First-principles data

Q: What does PBEsol+D3(BJ) give for InGaN2 [P3m1]?
A: The atomic volume is 13 Å³/atom.

Task: estimate the HSE06@PBE result for CaZn2S2Se [Imm2].
Answer: calculated band gap Eg 2.9 eV

Task: estimate the PBE+D3 result for CuO [P4_2/mmc] (uniaxial [001] strain of -1.2%).
Answer: density of electronic states g(E) within roughly 0.2 eV on either side of the Fermi level 0.547 states/eV per atom and mean Fermi velocity ⟨vF⟩ 3.024 10⁵ m/s

Q: What does GGA-PBEsol give for La2AuGe3Si3 [Amm2]?
A: The maximum distance from Si to its first-shell neighbors is 2.435 Å.

Q: What does GLLB-SC give for an ultrathin sheet of PtZrTiS6 (biaxial strain ε∥ = +0.75%)?
A: The harmonic average of the effective mass of holes over crystal directions is 0.455 m0.

Task: estimate the GGA-PBEsol result for GeSi3O8 [P321] (P321 order with 50% unlike pairs).
Answer: atomic volume 16 Å³/atom

Q: What does LDA give for TlFeO3 [R-3c]?
A: The magnetization M is 0.7 μB/atom.

Q: What does GGA-PBE give for InAlO3 [Cc]?
A: The ΔHf is -2.2 eV/atom.